Calculated properties

Bi1 S1 Sb1 Se4 Sn2 (Cm) | PBE0 (remark: doubtful: it includes the strain energy of another functional's geometry) | formation energy referenced to the Cm phases of Sn2BiSbSe5 and Sn2BiSbS5: 14.42 meV/atom